{"compound": "the aqueous cleavage of the Si-O bond of Si(OH)3-OH by H3PO4 with H3O⁺", "system": "3 further explicit waters, etchant at 1 mol/L, its parts already together, associative path", "method": "ωB97M-V/SMD//B3LYP-D4", "remark": "this method missed its lab check", "electronic energy of the pre-reaction complex with respect to the separated reactants [kJ mol⁻¹]": -45.8, "electronic energy of TS1 (Si–O bond formation) relative to the isolated reactants [kJ mol⁻¹]": 3.1, "ΔE_elec of the intermediate (adduct) vs. separated reactants [kJ mol⁻¹]": -23.8, "second-step (Si–O bond scission) transition-state electronic energy relative to the reactants at infinite separation [kJ mol⁻¹]": -20.6, "electronic energy change from the isolated reactants to the product complex [kJ mol⁻¹]": -46.7}
{"compound": "Si-N bond breaking in silicon nitride (modeled by the cluster Si(OH)3-NH2) by an aqueous F⁻/NH4⁺ etchant", "system": "reactants plus 3 explicit H2O, preformed etchant complex conc. 1 M, associative mechanism", "method": "ωB97M-V/SMD//B3LYP-D4", "remark": "this method missed its lab check", "electronic energy of the pre-reaction complex with respect to the separated reactants [kJ mol⁻¹]": -49.1, "E_el(TS1) − E_el(separated reactants) for Si–F bond formation with H transfer [kJ mol⁻¹]": -30.7, "ΔE_elec of the intermediate (adduct) vs. separated reactants [kJ mol⁻¹]": -84.9, "second-step (Si–N bond scission) transition-state electronic energy relative to the reactants at infinite separation [kJ mol⁻¹]": -57.9, "electronic energy change from the isolated reactants to the product complex [kJ mol⁻¹]": -84.2}
{"compound": "aqueous cleavage of the Zn-O bond of Zn(OH)(H2O)2-OZn(OH)(H2O)2 (a cluster model of an oxide of In, Ga, Zn or Sn, such as IGZO or ITO) by oxalic acid", "system": "explicit solvation by 3 further H2O, 1 mol dm⁻³ etchant, mechanism in which the metal first coordinates the new ligand", "method": "ωB97M-V/SMD//B3LYP-D4", "remark": "this method missed its lab check; includes the metal's uptake of water; the metal may hold too few waters; forms with a further bridge, which can be much lower, were left out", "electronic energy of the pre-reaction complex with respect to the separated reactants [kJ mol⁻¹]": -160.3, "electronic energy of TS1 (Zn–O bond formation) relative to the isolated reactants [kJ mol⁻¹]": -159.2, "relative electronic energy of IM1 with the bond uncleaved and a new non-water group on the metal center (separated reactants as zero) [kJ mol⁻¹]": -173.8, "second-transition-state electronic energy ΔE measured from the isolated reactants (Zn–O bond making) [kJ mol⁻¹]": -158.2, "ΔE_elec (separated reactants → Int2, bond intact, new metal-bound group other than H2O) [kJ mol⁻¹]": -191.1, "E_elec(TS3, Zn–O cleavage) − ΣE_elec(isolated reactants) [kJ mol⁻¹]": -155.3}
{"compound": "aqueous cleavage of the Si-Si bond of SiH(OH)-SiH2 in the ring SiH(OH)(SiH2)3 (a cluster model of amorphous silicon) by F⁻", "system": "3 extra explicit H2O, [etchant] = 1 M, associative pathway", "method": "ωB97M-V/SMD//B3LYP-D4", "remark": "this method missed its lab check", "electronic energy of the pre-reaction complex with respect to the separated reactants [kJ mol⁻¹]": -46.3, "electronic energy of TS1 (Si–F bond formation) relative to the isolated reactants [kJ mol⁻¹]": -36.9, "electronic energy change from the separated reactants to the first intermediate (adduct) [kJ mol⁻¹]": -53.1, "E_el(TS2, Si–Si breaking) − E_el(separated reactants) [kJ mol⁻¹]": -55.0, "electronic energy of IM2 (bond cleaved, new group attached to the centre) with respect to the isolated reactants [kJ mol⁻¹]": -83.1, "third-step (H transfer) transition-state electronic energy relative to the reactants at infinite separation [kJ mol⁻¹]": -48.6}